DFT results

anatase TiO2(001) with a terminal hydroxyl coverage of 4.7 OH/nm², reaction O-TiF3* + H2O → O-TiF2(OH)* + HF (co-reactant's ligand exchange; following O-H* + TiF4 → O-TiF3* + HF; the grafted Ti is bonded to one O and one OH of the surface), 1.28 nm² supercell by transition-state theory on rev-vdW-DF2//r2SCAN+rVV10 (remark: r2SCAN+rVV10 missed its lab check on barriers; the products lie above the transition state) -> log10 of the rate constant of crossing the barrier in s⁻¹ (from the adsorbed state, 300 °C) 6.2, log10 of the rate constant of crossing the barrier in s⁻¹ (from the adsorbed state, 400 °C) 7.1
HfO2 in Pca21, no. 29, polar orthorhombic structure with a > c > b, (001) plane sheared in the [100] direction, all other stresses relaxed to zero by r2SCAN meta-GGA -> lowest phonon frequency (of the zone-centre optical modes, negative if imaginary, at 7% shear strain) 2.88 THz
unpassivated Nb(110) surface, reaction WF6 → WF5* + F* (dissociative adsorption), 1.23 nm² supercell by r2SCAN+rVV10 (remark: not checked against measurements) -> reaction energy (from the separated reactants to the product, at the best site found) -4.97 eV
magnesium cluster of 6 atoms on Ru(0001) precovered with a complete H layer in fcc threefold hollows, unreacted adsorbed state by RPBE (remark: the same calculation in r2SCAN+rVV10 missed its lab check) -> energy of the heaped or upright form less the flat-lying form 0.22 eV
uncovered (110) face of tantalum, C atom (in C5O5W; bonded to O and W, and to 3 Ta of the surface; one of 3 alike) of reacted W(CO)6 (split into C5O5W (on Ta) and CO (on Ta)), areal coverage of 0.81 per square nanometer by r2SCAN+rVV10 (remark: other products may be lower) -> bond length C-O 1.39 Å, bond length C-W 2.14 Å, shortest bond length C-Ta (to the surface) 2.12 Å, longest bond length C-Ta (to the surface) 2.32 Å, height above the adsorbate-free surface's top heavy atom 1.4 Å
amorphous mixed oxide of indium, gallium and zinc in the atomic proportions 1:4:1, Ga atom (bonded to 4 O; 3.66 Å from the defect) at an O vacancy (charge 0; the missing O was bonded to 2 Ga and 1 Zn; nearest metals Ga at 1.6 Å, Zn at 1.7 Å, Ga at 2.2 Å, Ga at 2.6 Å and In at 3.3 Å) by r2SCAN meta-GGA (remark: not checked against measurements; a learned potential made the glass; with the core hole its sign may differ) -> initial-state Ga 1s binding-energy shift (relative to its element's mean in the defect-free film) 0.14 eV, initial-state Ga 1s binding-energy shift (relative to the same atom without the defect) 0.24 eV
InGaZnO4 with an amorphous structure, In atom (bonded to 5 O; to 6 O without the defect; 3.03 Å from the defect) at an O vacancy with one H 3.5 Å away (charge -1; as H on metal; the missing O was bonded to 3 In and 1 Zn; the metals nearest to the vacant site are Zn at 1.5 Å, Zn at 1.7 Å, Zn at 1.8 Å, Zn at 2.4 Å and Zn at 3.2 Å) by HSE06 on r2SCAN geometries (remark: such values missed their lab check, which had only other elements; a learned potential made the glass; metals trap two of the electrons, and in HSE06 such forms are almost never as stable as charge +1; includes a lasting rearrangement of the glass) -> quadrupole coupling C_Q of ¹¹⁵In -267 MHz
zinc blende Ge0.5Si0.5, Au on the Ge site (AuGe), ordered structure, +1 charge state by PBEsol (partly with r2SCAN force constants) + T-matrix (remark: not checked against measurements; rough, as its electronic state depends on the k-points; the real, disordered material conducts heat much less well; the force constants are rough) -> lowest resonant phonon-scattering frequency (sharp or broad, from the scattering phase shifts) 1.2 THz
dissociation of adsorbed HCOOH into adsorbed HCO and OH on Ir(111) with 1.2 ethylcyclopentadienyl (EtCp) per nm² already adsorbed, supercell area of 1.61 nm² by r2SCAN+rVV10//rev-vdW-DF2 (remark: the same calculation in rev-vdW-DF2 missed its lab check on clean surfaces' barriers) -> activation barrier from the adsorbed reactant 0.20 eV, reverse activation barrier from the separately adsorbed products 0.26 eV
a free-standing (0001) film of 6 cation layers cut from wurtzite (P63mc) GaN, 2×2 cell, with 1 × (F⁻ added on the positive face and H⁺ added on the negative face) per 35 Å² cell by LDA on r2SCAN+rVV10 geometries (remark: not checked against measurements; the relaxation didn't fully converge; unsure, as the film's gap is nearly or fully closed in r2SCAN+rVV10; without spin, though a triplet is lower in r2SCAN+rVV10; it may have no barrier to the lower form; sensitive to the arrangement of H; only metastable) -> vacuum level at the polarization's positive face minus that at its negative face -0.52 eV
CH3CHCH3 on the Al-terminated (100) surface of NiAl by rev-vdW-DF2 (remark: this method missed its lab check) -> formation energy (against CH4(g) and H2(g)) 1.02 eV
B4 OZn, Pd on the Zn site (PdZn), charge -1, spin 1/2, about Cs symmetry, nucleus: O with 3 Zn at 1.90 to 1.95 Å and 1 Pd at 2.11 Å, 2.11 Å from the atom with the most spin, mean of 2 alike by HSE06 hybrid DFT -> principal ¹⁷O hyperfine value (smallest in size) 0.50 MHz, principal ¹⁷O hyperfine value (middle in size) -0.96 MHz, principal ¹⁷O hyperfine value (largest in size) -27.8 MHz, core-polarization part of the isotropic ¹⁷O hyperfine coupling 6.14 MHz
the reaction SiH3Cl* → SiH2Cl* + H* on Co/Si-terminated CoSi(100) precovered with 1.9 (Cp) per nm², 1.56 nm² cell by rev-vdW-DF2 (remark: this method missed its lab check on clean surfaces' barriers) -> reverse activation barrier from the separately adsorbed products 0.58 eV, energy of the transition state relative to the gas-phase reactant -1.22 eV
RhSi in Pnma, no. 62, Mo on the Rh site (MoRh) by r2SCAN meta-GGA -> Bader charge of Mo 0.38 e, magnetic moment of Mo 0.69 μB, relaxation volume 3.6 Å³, shortest Mo-Si distance 2.47 Å, shortest Mo-Rh distance 2.84 Å
gas-phase Si(CH3)3(N(CH3)2) + PH3 ⟶ CH3Si(CH3)2PH2 + HN(CH3)2 by ωB97X-D3(BJ) -> Si-N distance (reacting bond in the first reactant) 1.74 Å, Si-N Mayer bond order (reacting bond in the first reactant) 1.07, Hirshfeld charge on the Si in the first reactant 0.41 e, H-P distance (reacting bond in the second reactant) 1.42 Å, H-P Mayer bond order (reacting bond in the second reactant) 0.98
amorphous mixed oxide of indium, gallium and zinc in the atomic proportions 1:3:2, Zn atom (bonded to 5 O; 2.17 Å from the defect) at an O vacancy (charge +2; the missing O was bonded to 2 Ga and 1 Zn; nearest metals Ga at 2.0 Å, Zn at 2.2 Å, Ga at 2.2 Å, Ga at 2.9 Å and Ga at 2.9 Å) by LAK on r2SCAN geometries (remark: such values missed their lab check; a learned potential made the glass) -> quadrupole coupling C_Q of ⁶⁷Zn -19.0 MHz
F_O in amorphous In-Zn oxide (In:Zn = 1:1) by HSE06 (relaxed in HSE06) (remark: a learned potential made the glass; not checked against measurements; a lower hop is often missed; one hop doesn't show how mobile it is; the sites that gave a value needn't be typical) -> standard deviation over sites of the lowest single-hop barrier (charge +1, F moves to another place) 0.67 eV
W in Pm-3n, no. 223, A15 structure, (001)[110] shear, all other stress components relaxed by GGA-PBEsol (remark: past the first instability in r2SCAN) -> true shear stress (at 45.5% shear strain) 22.0 GPa
m-O2Zr, Ge–vacancy defect pair (GeZr–VO), charge -1, spin 1/2, on the O site with 3 Zr at a mean 2.09 Å, about C1 symmetry, nucleus: Zr with 6 O at 2.04 to 2.28 Å, 2.89 Å from the atom with the most spin by DD-PBE0 on HSE06 geometries (remark: the sign means little, as η is near 1) -> quadrupole coupling eQVzz/h of ⁹¹Zr 40.0 MHz
etch reaction of SiH(OH)2-SiH3 with NH4⁺/F⁻ (silicon cluster model, Si-Si bond breaking, aqueous), extra explicit H2O: 3, etchant: 1 mol/L, preassociated, mechanism: associative, path: alternative to lowest found by r2SCAN-D4/SMD//B3LYP-D4 (remark: this method missed its lab check) -> Gibbs energy barrier at 25 °C (largest rise from the reactants or any minimum reached first) 51.9 kJ/mol
bare Ni(111), ordered monolayer of the carboxylic acid C5H10O2 (R-COOH → RCOO* + ½ H2, R = butyl), 5.5 molecules per nm², 2 per cell by optB88-vdW on rev-vdW-DF2 geometries (remark: not checked against measurements; noisy by about 0.05 eV) -> work function of the uncoated surface 5.38 eV
hydroxylated (101) face of α-cristobalite SiO2 with 4.9 OH nm⁻² present as single silanols, band of the antisymmetric C-H stretch of CH2 bonded to C and N (one mode per cell) at the reacting site after the step O-H* + Hf(NEt2)4 → O-Hf(NEt2)3* + HNEt2, 1.6 nm² surface cell by GGA-PBEsol (remark: not checked against measurements; the product may have lower forms) -> infrared intensity (per cell, field normal to the surface) 0.1 km/mol
α-AlF3(01-12) at its sixfold-coordinated site, ligand transfer F* + In(CH3)3 → CH3* + InF(CH3)2, which hands CH3 to a top Al atom (originally bonded to 6 F), 1.92 nm² supercell by r2SCAN+rVV10 -> Bader charge of the reacting Al atom at the transition state 2.64 e, Bader charge of the reacting F atom at the transition state -0.87 e, Bader charge of the reacting In atom at the transition state 1.38 e, Bader charge of the reacting C atom at the transition state -0.60 e
single interstitial Ir atom in a-Y2Si2O7, mean over the most stable site of each cell by r2SCAN meta-GGA (remark: not checked against measurements; a learned potential made the glass) -> transition level above valence band (+3/+2) 1.55 eV, transition level above valence band (+2/+1) 1.81 eV, transition level above valence band (+1/-1) 2.98 eV